Computed values

| Compound | Symmetry | System | Functional | Result | expt. |
|---|---|---|---|---|---|
| MgLiBi | F-43m | - | GGA-PBE | lattice constant a 6.557 Å; density 5.659 g/cm³ | a = 6.73 Å (MgAgAs type) |
| RuNiSi2 | - | (110) surface slab, ca. 8 Å thick, outermost ruthenium exchanged for iridium | GGA-PBEsol | calculated band gap 0.00 eV | - |
| ZrPtSn | F-43m | Pb substituting for Sn, 1 in 16 | HSE06 hybrid DFT | calculated widest gap near the Fermi level 1.330 eV; calculated gap between filled and empty levels 1.330 eV | - |
| Ga6AsN5 | P31m, trigonal | Si-for-Ga substitution (site 2 of 3), 1 in every 18 substituted | GGA-PBE | lattice constant a 5.842 Å; lattice constant c 5.405 Å; mean distance from the doped site to its 4 nearest neighbours 1.816 Å; change in volume per atom -0.103 % | - |
| Ga2AsCl | Pmn21 | (100) surface, 8.0 Å film | DFT-LDA | calculated smallest direct gap 1.307 eV | - |
| Ba2LaRuO6 | R-3, rhombohedral | Ir-for-Ru substitution, Ir doping level: 25% | GGA-PBEsol | largest spin moment on one atom 1.465 μB | - |
| K2MgH2F2 (0 0 1) surface | I4/mmm, tetragonal | 19.9 Å thick film | HSE06@PBE | ionization potential 5.15 eV | - |
| VPtNi (0 1 0) surface | Imm2, orthorhombic | 3.7 Å thick film | GGA-PBE | mean distance to the nearest neighbour 2.426 Å; distance between the film's outermost nuclei 1.858 Å; shortest distance between two atoms 2.373 Å | - |